Simulation summary

At the MACE-MPA-0 (machine-learned potential) level, Al2Mn2La2C [No. 12] shows an E_form of -0.3 eV atom⁻¹.

At the AM05 level, BaCrV2O8 [P-3m1] (remark: doubtful: it includes the strain energy of another functional's geometry) shows an E_form of -2.5 eV atom⁻¹.

At the LDA level, Sc4Sb2SiP [No. 164] (remark: doubtful: it includes the strain energy of another functional's geometry) shows an E_form of -1.0 eV atom⁻¹.

According to MS-PBEl, Co6NiGe [No. 187] (remark: doubtful: it includes the strain energy of another functional's geometry) has an E_form of -0.1 eV atom⁻¹.

At the r²SCAN level, VS2H [R3m] (remark: doubtful: it includes the strain energy of another functional's geometry) shows an E_form of -0.7 eV atom⁻¹.

At the r²SCAN level, In6CoLa [No. 123] shows an E_form of -0.2 eV atom⁻¹.

At the LDA level, AlInY3N5 [No. 160] shows an E_form of -1.5 eV atom⁻¹.

According to HSE06, Pt2Co7Y3 [No. 166] (remark: doubtful) has an E_form of -0.4 eV atom⁻¹.